1. β-Si3N4 (P63/m), Cr on Si's site, charge -1, spin 3/2, about Cs symmetry, nucleus: N with 2 Si at 1.70 Å and 1 Cr at 1.89 Å, 1.89 Å from the atom with the most spin: HSE06 nitrogen-14 hyperfine interaction tensor eigenvalue closest to zero -4.62 MHz, principal component of A(¹⁴N) with the second-largest magnitude -4.91 MHz, largest-magnitude principal value of the ¹⁴N hyperfine tensor -5.62 MHz, core-polarization contribution to the ¹⁴N isotropic hyperfine coupling constant 0.07 MHz